near-interface Si dangling bond (three N neighbours) with an extra H, Si₃N₄ on GaN(1-100), 4.5 Å into the a-Si₃N₄ from interface 1 by r²SCAN (remark: one site in one model; one charge is only metastable; the glass itself may hold the carrier; a lower structure may be missing; involves a charge at which the stack's own anions bond to each other; the same calculation in HSE06 missed its lab check) -> transition level above valence band of GaN (+2/0) 0.33 eV